Calculations on Sr2Ag2SeSF2 (R3m) with r²SCAN+rVV10 yield a calculated minimum direct band gap of 1.50 eV.
Calculations on KSbO₃ (R-3) with DFT-HSE06 yield a calculated minimum direct band gap of 4.92 eV and a calculated electronic band gap E_g with SOC included of 4.72 eV.
With DFT-HSE06, we obtain for KGd₃O₄Br₂ (P4/mmm) a calculated minimum direct band gap of 3.49 eV and a calculated electronic band gap E_g with SOC included of 2.76 eV.
With r²SCAN+rVV10, we obtain for ZnGeS₂ (P-3m1) a calculated minimum direct band gap of 0.88 eV and a calculated electronic band gap E_g with SOC included of 0.70 eV.
Calculations on PbGeClF₃ (P2₁3) with DFT-HSE06 yield a calculated minimum direct band gap of 5.21 eV and a calculated electronic band gap E_g with SOC included of 4.50 eV.
Calculations on Mg2NiO3 (P4/mmm) with DFT-HSE06 yield a calculated minimum direct band gap of 5.05 eV, a density of 4.68 g/cm^3 and a decomposition energy ΔE_d (compound minus competing phases) of 4 meV atom⁻¹.
With DFT-HSE06, we obtain for MgNiO₂ (P4/mmm) a calculated minimum direct band gap of 5.17 eV, a density of 5.22 g/cm^3 and a decomposition energy ΔE_d (compound minus competing phases) of 6 meV atom⁻¹.
With DFT-HSE06, we obtain for GaSbO₄ (P2₁/c) a calculated minimum direct band gap of 3.16 eV.